DFT results

Task: estimate the PBE result for rhombohedral Li2 Na2 Se1 Te1(11-20) surface [R3m, rhombohedral] (slab thickness = 4.7 Å) (remark: doubtful: it includes the strain energy of another functional's geometry).
Answer: E_surf 0.25 J m⁻²

Task: estimate the r2SCAN+rVV10 result for orthorhombic Hf1 O4 W1(010) surface [Cmmm, orthorhombic] (slab thickness = 13.9 Å).
Answer: work function Φ 3.26 eV